Calculations on the reaction of W(CH3O)3Cl2 with CH3OH to form W(CH3O)4Cl and HCl in the gas phase with collision-limit rate theory on ωB97M-V//ωB97X-D3(BJ) (remark: this method missed its lab check on rates; no saddle was found, and the real rate may be far lower; a second search found a slower path, over a saddle; strong spin-orbit coupling is left out) yield a log10 of an upper bound on the fraction of collisions that lead to reaction at 100 °C in the high-pressure limit of -3.2, a log10 of an upper bound on the fraction of collisions that lead to reaction at 200 °C in the high-pressure limit of -2.8, a log10 of an upper bound on the fraction of collisions that lead to reaction at 300 °C in the high-pressure limit of -2.5 and a log10 of an upper bound on the fraction of collisions that lead to reaction at 400 °C in the high-pressure limit of -2.4.

Calculations on the Zn-N pair (Zn_Ga–N_O) in monoclinic Ga2O3 (charge +3, spin 1/2, on the Ga site with 4 O at a mean 1.84 Å and the O site with 3 Ga at a mean 1.91 Å, about Cs symmetry, nucleus: O with 1 N at 1.36 Å and 2 Ga at 1.97 to 2.25 Å, 1.36 Å from the atom with the most spin, mean of 2 alike) with PBEsol on HSE06 geometries yield a ¹⁷O isotropic hyperfine coupling constant of -7.42 MHz, an anisotropic ¹⁷O hyperfine coupling constant b (A∥ = a + 2b) of -21.7 MHz, a quadrupolar coupling constant χ of oxygen-17 of -10.7 MHz and an integrated spin magnetization in the atom's Voronoi volume of 0.123 electrons.

Calculations on CH3CH2I(a) → CH2CH2I(a) + H(a) on Ru(0001) precovered with 1.3 2,3-dimethylbutadiene/nm² (1.59 nm² cell, dmbd: 2,3-dimethylbutadiene) with harmonic transition-state theory on RPBE//rev-vdW-DF2 (remark: may be too fast, as any rise to the separated fragments isn't counted; a reactant or product has no intact minimum; further bonds break past the saddle) yield a log10 of the forward rate coefficient in s⁻¹ at 200 °C of 11.7, a log10 of the forward rate coefficient in s⁻¹ at 300 °C of 11.9 and a log10 of the forward rate coefficient in s⁻¹ at 400 °C of 12.1.

Calculations on vacancy-mediated migration of Fe in Ni2Si [Pnma] (substitutional on the Ni site, paired with a Ni vacancy, b < a < c setting) with PBEsol on r2SCAN geometries yield a magnetic moment of Fe at the transition state of 0.71 μB.

Calculations on an O atom (neighbours Ga at 1.87 Å (which has 4 O), Zn at 2.02 Å (5 O), Zn at 2.04 Å (4 O)) in a-InGaZnO (In:Ga:Zn = 1:3:2) (quenched, defect-free, sample ID 7, 1 eV broadening applied, energy calibrant: measured ZnO peak) with r2SCAN with half a core hole (remark: such values missed their lab check; a learned potential made the glass) yield an O K-edge absorption onset at a cross section of 0.25 Mb of 531.93 eV, a center of gravity of the O K-edge absorption from 528 to 548 eV of 538.93 eV, an O K-edge XAS peak position (1st of 4 peaks) of 534.2 eV, an O K-edge XAS peak position (peak 2 of 4) of 537.1 eV, an O K-edge XAS peak energy E_peak (3rd of 4) of 541.5 eV and an oxygen K-edge absorption peak energy (4th of 4 peaks) of 546.7 eV.

With r2SCAN on HSE06 geometries, we obtain for the vacancy-Si pair (Vac_B–Si_B) in cubic BN (charge 0, spin 1, about Cs symmetry, nucleus: N with 3 B at 1.52 to 1.53 Å, with the most spin) (remark: in a test radical the isotropic part was over 25% off the all-electron value) an isotropic ¹⁴N hfcc of 34.3 MHz and a ¹⁴N dipolar HFCC A_dip (A∥ = A_iso + 2A_dip) of 17.8 MHz.

With r2SCAN, we obtain for an O atom (bonded to 1 In, 1 Ga and 2 Zn; 3.05 Å from the defect) at an O vacancy (charge +2; the missing O was bonded to 2 In, 1 Ga and 1 Zn; nearest metals In at 2.3 Å, Zn at 2.5 Å, Ga at 2.8 Å, In at 2.8 Å and Ga at 3.0 Å) in amorphous In-Ga-Zn oxide (In:Ga:Zn = 1:1:2) (remark: such values missed their lab check; a learned potential made the glass; the sign means little, as η is near 1) a ¹⁷O quadrupolar coupling constant C_Q of -4.23 MHz and an asymmetry ηQ of the quadrupole coupling tensor of 0.92.

With harmonic transition-state theory on r2SCAN+rVV10//rev-vdW-DF2, we obtain for MoO2Cl2* → MoOCl2* + O* on H-precovered, Si-terminated tetragonal MoSi2(112) (7.3 H/nm²) (surface cell area 1.24 nm²) (remark: the same calculation in rev-vdW-DF2 missed its lab check on clean surfaces' barriers; the surface itself rearranges; the layer rearranges into a higher form than its reference, and a lower one may exist; an adsorbed state may be short-lived; it may split as it lands; may be too fast, as any rise to the separated fragments isn't counted) a log10 of the forward rate coefficient in s⁻¹ at 200 °C of 5.1, a log10 of the forward rate coefficient in s⁻¹ at 300 °C of 6.5 and a log10 of the forward rate coefficient in s⁻¹ at 400 °C of 7.6.

Calculations on an ordered monolayer of the amine C8H19N (R-NH2 → RNH2*, R = octyl) on clean Ni(111) single-crystal surface (coverage 3.85 molecules nm⁻², 1 per surface cell) with BEEF-vdW on rev-vdW-DF2 geometries (remark: not checked against measurements) yield an average reaction energy per adsorbate (uncoated surface and gas as reference, negative = favourable) of -0.79 eV and a bare-substrate work function of 5.28 eV.

Calculations on the reaction Hf(acac)2* + F* + Hacac(g) → Hf(acac)3* + HF(g) at a top Hf atom (originally bonded to 6 F) on amorphous-phase HfOF2 (1.39 nm² surface cell) with ωB97M-V//r2SCAN+rVV10 (remark: not checked against measurements; a state may be metastable; crowded by its periodic images; one site of one small amorphous model) yield a ΔE_rxn for the ligand-uptake step of -0.34 eV.

Calculations on a (-201) slab in vacuum with 6 cation layers cleaved from bulk θ-Al2O3 (space group C2/m) (indexed with a = 11.8 Å, b = 2.9 Å, c = 5.6 Å, (2×1) slab, each surface with 4 adsorbed H2O per 41 Å²) with PBEsol on r2SCAN+rVV10 geometries (remark: the same calculation in r2SCAN+rVV10 missed its lab check) yield a surface energy σ (mean of both faces, relative to the crystal and free H2O at 0 K) of -0.9 J/m² and an energy of adsorption on the initially bare film, per H2O (negative when energetically favoured) of -1.408 eV.

Calculations on the band of the symmetric C-H stretch of CH3 bonded to N (6 modes per cell) at the reacting site after the step O-H* + Mo(NMe2)4 → O-Mo(NMe2)3* + HNMe2 on α-cristobalite SiO2(101) surface with 4.9 single silanol groups per nm² (cell area 1.6 nm²) with r2SCAN+rVV10 (remark: not checked against measurements; the product may have lower forms) yield a per-cell infrared absorption intensity for light polarized normal to the surface of 270 km/mol.

With HSE06 on r2SCAN geometries, we obtain for an H atom (neighbours Zn at 1.55 Å (which has 3 O), Zn at 1.83 Å (4 O), Zn at 2.13 Å (4 O); nearest O at 2.14 and 2.52 Å) at interstitial H (charge -1; as H on metal; nearest metals Zn at 1.5 Å, Zn at 1.8 Å, Zn at 2.1 Å, Zn at 2.7 Å and Zn at 3.1 Å) in amorphous In-Zn oxide (In:Zn = 1:3) (remark: such values missed their lab check, which had only other elements; a learned potential made the glass; usually not the lowest form at this charge) a quadrupolar coupling C_Q(²H) of 0.074 MHz and an asymmetry ηQ of the quadrupole coupling tensor of 0.46.

With LAK on r2SCAN geometries, we obtain for an O atom (bonded to 2 In and 2 Ga; to 1 In and 2 Ga without the defect; 3.60 Å from the defect) at interstitial H (charge +1; as a hydroxyl; nearest metals Ga at 2.5 Å, Ga at 2.6 Å, Ga at 2.6 Å, Zn at 2.7 Å and In at 2.8 Å) in a-InGaZnO (In:Ga:Zn = 2:3:1) (remark: such values missed their lab check; a learned potential made the glass; the sign means little, as η is near 1) a ¹⁷O quadrupolar coupling constant C_Q of 2.53 MHz.

With HISS, we obtain for a Si vacancy near the interface of nitrided SiO2 on Si0.75Ge0.25(110) strained to Si (distance into Si0.75Ge0.25 from interface 1: 2.7 Å, first coordination shell of 2 Ge and 2 Si) (remark: one site in one model; a nearby site is lower; a lower state of another sort isn't counted; the defect moves or rebonds away from this site; includes a wider rearrangement of the stack; its rebonding leaves an atom further out short of a bond; the same calculation in HSE06 missed its lab check) an effective correlation energy U_eff at charge state -1 of 0.14 eV.

With r2SCAN, we obtain for an O atom (bonded to 3 Ga; 3.91 Å from the defect) at interstitial H (charge -1; as a hydroxyl; nearest metals Ga at 2.3 Å, Ga at 2.4 Å, Ga at 2.6 Å, Ga at 2.7 Å and Zn at 3.1 Å) in amorphous Ga-Zn oxide (Ga:Zn = 5:1) (remark: not checked against measurements; a learned potential made the glass; metals trap two of the electrons; without the cell's charged background, about 0.2 eV higher per unit of positive charge; with the core hole its sign may differ) an initial-state O 1s core-level binding energy shift relative to the O average in the defect-free film of -0.42 eV and an initial-state O 1s core-level binding energy shift relative to the same atom in the defect-free structure of -0.21 eV.

With rev-vdW-DF2//r2SCAN+rVV10, we obtain for the reaction CCl4(g) → CCl3* + Cl* (dissociative adsorption; CCl3 goes to the As atom and Cl to the Ga atom) at the two atoms of one dimer (bare Ga and bare As) on GaAs (001) (clean, c(4x4) alpha phase) (dimer at the centre of its block, simulation cell of 1.28 nm²) (remark: not checked against measurements) an E_ads before reaction (negative = bound) of -0.51 eV and a reaction energy from separated reactants to product of -1.64 eV.

With HSE06 ΔSCF on r2SCAN geometries, we obtain for an O atom (neighbours Ga at 1.83 Å (which has 4 O), Zn at 1.89 Å (3 O), Zn at 2.06 Å (4 O); 3.32 Å from the defect) at an O vacancy (charge 0; the missing O was bonded to 2 Ga and 1 Zn; nearest metals Ga at 1.2 Å, Ga at 1.5 Å, Zn at 2.7 Å, Ga at 3.5 Å and Zn at 3.6 Å) in a-Ga-Zn-O (cation ratio Ga:Zn = 2:1) (remark: not checked against measurements; a learned potential made the glass; includes a lasting rearrangement of the glass) an O 1s core-level shift (CLS) from the mean O binding energy in the pristine film of -0.55 eV.

With HSE06, we obtain for Re at the Si position (Re_Si) in zircon (ZrSiO4) a nearest-neighbor Re-O distance (charge state +3) of 1.69 Å, a Re displacement from the ideal lattice site, charge state +3 of 0.01 Å, a nearest-neighbor Re-O distance (charge state +2) of 1.74 Å, a Re displacement from the ideal lattice site, charge state +2 of 0.00 Å, a nearest-neighbor Re-O distance (charge state +1) of 1.79 Å and a Re displacement from the ideal lattice site, charge state +1 of 0.01 Å.

Calculations on the vacancy-Hf pair (Vac_N–Hf_Si) in β-Si3N4 (charge 0, spin 1/2, on the N site with 3 Si at a mean 1.73 Å, about Cs symmetry, nucleus: N with 3 Si at 1.75 to 1.79 Å and 1 Hf at 2.74 Å, 2.74 Å from the atom with the most spin) with r2SCAN on HSE06 geometries (remark: in a test radical the isotropic part was over 25% off the all-electron value) yield an isotropic ¹⁴N hfcc of 36.1 MHz and a ¹⁴N dipolar HFCC A_dip (A∥ = A_iso + 2A_dip) of 3.14 MHz.

With r2SCAN, we obtain for AuSn [P63/mmc] (NiAs-type phase, under pure shear stress on (0001) along [2-1-10]) a bond distance r_Au–Sn (bond with the largest elongation, shear strain 0%) of 2.880 Å, a bond distance r_Au–Sn (bond with the largest elongation, shear strain 1.4%) of 2.895 Å, a bond distance r_Au–Sn (bond with the largest elongation, shear strain 3.5%) of 2.919 Å, a bond distance r_Au–Sn (bond with the largest elongation, shear strain 7%) of 2.963 Å, a bond distance r_Au–Sn (bond with the largest elongation, shear strain 10.5%) of 3.010 Å and a bond distance r_Au–Sn (bond with the largest elongation, shear strain 14%) of 3.061 Å.

Calculations on a shorted capacitor of polar (Pca21) Hf0.5Zr0.5O2 (001) between Ti-ended TiN(111) electrodes (8 cation planes thick, ordered alloy, rock-salt TiN strained to fit the film, abrupt single-domain model, polarization counted from cubic fluorite, with Zr in place of all the outermost cations at its top interface, polarized toward the top interface) with LDA on r2SCAN+rVV10 geometries (remark: the same calculation in HSE06 missed its lab check; a band edge may be pinned at the Fermi level; electrons in the film probably pin an interface's barrier) yield a conduction-band offset from the electrode Fermi level (P away from the interface) of 0.67 eV, a Φn (P pointing toward the interface) of 0.31 eV, an EF − EV at the interface that the polarisation points away from of 3.31 eV and a Φp (P pointing toward the interface) of 3.67 eV.

With HSE06, we obtain for the Na-Na pair (Na_Mg–Na_Mg) in rock-salt MgO (charge -1, spin 1/2, about C2v symmetry, nucleus: Mg with 6 O at 2.07 to 2.19 Å, 4.49 Å from the atom with the most spin, mean of 2 alike) (remark: HSE06, which gave the structure, may spread the hole too far; the isotropic part lacks core polarization) a magnesium-25 hyperfine interaction along the principal axis of weakest coupling of 0.60 MHz, a ²⁵Mg principal hyperfine coupling constant of intermediate magnitude of 1.21 MHz and a ²⁵Mg principal hyperfine coupling constant of largest magnitude of 1.21 MHz.

With r2SCAN, we obtain for the H-Hf pair (H_i–Hf_Y) in cubic Y2O3 (charge state -1, C1 symmetry) a mean H–Y distance (defect H to 4 Y neighbours) of 2.314 Å and a net spin magnetic moment of 1 μB.

Calculations on Ni at the La position (Ni_La) in A-type La2O3 (charge +1, spin 2, about Cs symmetry, nucleus: O with 1 Ni at 1.93 Å and 3 La at 2.35 Å, 1.93 Å from the atom with the most spin) with DD-PBE0 on HSE06 geometries (remark: a lower, rearranged state exists) yield a ¹⁷O isotropic hyperfine coupling constant of -13.0 MHz, an anisotropic ¹⁷O hyperfine coupling constant b (A∥ = a + 2b) of -6.32 MHz, a quadrupolar coupling constant χ of oxygen-17 of -4.17 MHz and an integrated spin magnetization in the atom's Voronoi volume of 0.170 electrons.

With RPBE, we obtain for an isolated Co atom adsorbed on Mo(110) covered by two pseudomorphic Nb overlayers (remark: the same calculation in r2SCAN+rVV10 missed its lab check on metal adatoms; functionals disagree on its spin; the added element's arrangement is assumed) an adatom adsorption energy E_ads (gas-phase atom as zero, negative if bound) of -3.760 eV.

Calculations on an Al interstitial (Al_i) in ordered Mg0.5Zn0.5Se [P-4m2] (alloy with an ordered atomic arrangement) with HSE06 yield a nearest-neighbor Al-Se distance (charge state +3) of 2.38 Å, a nearest-neighbor Al-Se distance (charge state +1) of 2.55 Å, a nearest-neighbor Al-Zn distance (charge state 0) of 2.39 Å and a nearest-neighbor Al-Se distance (charge state -1) of 2.45 Å.

With DD-r2SCAN, we obtain for the H-N pair (H_i–N_O) in bixbyite In2O3 [Ia-3] (total magnetic moment 1 μB for q = +3 and 0 μB for q = +2, metastable configuration at q = +2) (remark: it has rearranged away from the named sites; one charge is never the lowest (negative U); the pair isn't bound at some charges) a ΔQ (+3/+2) of 3.84 amu^½ Å and a maximum displacement of any atom between the q = +3 and q = +2 geometries of 0.36 Å.

With r2SCAN, we obtain for a C interstitial (C_i) in TiSi2 [Cmcm] (C in its ground-state site, adjacent to 3 Si and 2 Ti, diamond as the carbon reference state) (remark: not checked against measurements) a solution energy E_sol excluding zero-point energy of 2.43 eV.

With PBE0-D3(BJ)/SMD//B3LYP-D4, we obtain for In-P bond oxidation in an aqueous medium with H2O2 as the oxidizing agent (InP represented by an In(OH)2(H2O)-PH2 cluster) (explicit solvation by 6 extra waters, 1 molar etchant, oxidation in more than one elementary step) (remark: this method missed its lab check; the metal has fewer neighbors than in many solids, so may react far more easily than its film; the metal may hold too few waters; ωB97M-V's barriers on metals are below measured ones) a ΔG‡ at 25 °C (maximum rise in G from the reactants or any prior minimum) of 110.4 kJ mol⁻¹ and a lg(k/s⁻¹) per bond from Eyring theory at 25 °C and c(etchant) = 1 mol/L of -6.5.

Calculations on vacancy-mediated migration of Ca in NbN [P-6m2] (substitutional on the Nb site, paired with V_Nb) with RPBE on r2SCAN geometries (remark: not checked against measurements; a structure wasn't relaxed in its final electronic state) yield a vacancy–solute binding energy, positive for attraction of 0.76 eV.

With r2SCAN, we obtain for a molecule of O2 occupying an interstice in an amorphous oxide of In and Ga in the atomic ratio 1:5 (adjacent to a void, where the 0 charge state is a spin-triplet O2 molecule with one O coordinated to In at 2.55 Å and the other to no cation, EF at the conduction band edge, with respect to gaseous O2) (remark: a learned potential made the glass; not checked against measurements, and a related check on crystals missed; without dispersion; one site in one model; includes a lasting rearrangement of the glass) a formation energy in charge state 0 of 1.10 eV.